underdense amorphous InGaZnO₄ of density 5.24 g/cm³, Zn atom (bonded to 4 O and 1 H; to 4 O without the defect; 2.22 Å from the defect) at an O vacancy holding two H (charge +2; as one H on metal and a hydroxyl; the missing O was bonded to 2 In and 2 Zn; nearest metals In at 2.0 Å, In at 2.2 Å, Zn at 2.2 Å, Zn at 2.3 Å and Ga at 3.4 Å)
functional: LAK on r2SCAN geometries
remark: such values missed their lab check; a learned potential made the glass
zinc-67 quadrupolar coupling C_Q: -32.8 MHz